{"formula": "Sr₅Ga₂F₁₆", "sg": "Ccce", "xc": "HSE06", "theoretical smallest direct band-gap energy E_g,dir [eV]": 8.71, "theoretical band gap in the presence of spin-orbit coupling [eV]": 8.70}
{"formula": "RbLi₂Be₂F₇", "sg": "P2₁/c", "xc": "r²SCAN", "n-type DOS effective mass [mₑ]": 0.63, "N_c at 300 K [cm⁻³]": 1.2e+19, "splitting between the lowest and second-lowest conduction bands [eV]": 0.90, "effective mass of holes [mₑ]": 15, "hole density-of-states effective mass [mₑ]": 14, "effective density of states in the valence band at 300 K [cm⁻³]": 1.4e+21}
{"formula": "Ti₆Sn₂C", "sg": "P3̄m1", "xc": "r²SCAN", "ΔH_f [eV per atom]": -0.54}
{"formula": "TiNi9Sb2", "sg": "P4/mmm", "xc": "r²SCAN", "density of states at the Fermi energy including spin-orbit interaction [per eV per atom]": 0.69}
{"formula": "Ba₂YTaS₆", "sg": "R3̄m", "xc": "r2SCAN+rVV10 shifted to the HSE06 gap", "refractive index at 589 nm (E ⊥ c)": 3.61, "refractive index at 589 nm for light polarized along c": 3.49}
{"formula": "SrZnP₂", "sg": "Pnma", "xc": "r²SCAN", "elastic constant C44 [GPa]": 32.7, "elastic constant C55 [GPa]": 37.6, "elastic constant C66 [GPa]": 35.1}
{"formula": "RbSc(CO₃)₂", "sg": "C2/c", "xc": "r2SCAN shifted to the HSE06 gap", "threshold energy for direct absorption of 1 per micrometer [eV]": 6.16, "theoretical E_onset − E_g [eV]": 0.47, "threshold energy for direct absorption of 10 per micrometer [eV]": 6.62, "optical absorption coefficient for vertical transitions at a wavelength of 589 nm [per μm]": 0.00, "ideal PCE at 0.5 μm absorber thickness (direct transitions only) [%]": 0.0}
{"formula": "CsCr(NH3)6(ClO4)2Cl2", "sg": "R-3", "xc": "r2SCAN+U+rVV10", "average electron effective mass [mₑ]": 17.00}